First-principles data

FeRu3 (space group C2/m) was studied in DFT-r2SCAN (remark: not the ground state), where its mean distance d_avg of the 12 nearest atoms from the Fe site equals 2.663 Å.
FeCo4Pd (space group P2/m) was studied in DFT-r2SCAN, where its mean distance d_avg of the 12 nearest atoms from the Fe site equals 2.577 Å.
Within DFT-r2SCAN, CrFeMn2Ta2 (space group C2/m) (remark: doubtful) is found to have a mean distance d_avg of the 12 nearest atoms from the Fe site of 2.648 Å.